First-principles data

With GGA-PBEsol, we obtain for tetragonal Zn$_2$SO (P$\bar{4}$m2, No. 115) (remark: doubtful: it includes the strain energy of another functional's geometry) a mixing enthalpy with respect to F$\bar{4}$3m ZnO and F$\bar{4}$3m ZnS of 97.68 meV atom⁻¹.